[r2SCAN-D4//PBE0-D3(BJ)] gaseous RuI3: energy of the sextet relative to the quartet = 16.8 kJ/mol, energy of the doublet relative to the quartet = 44.0 kJ/mol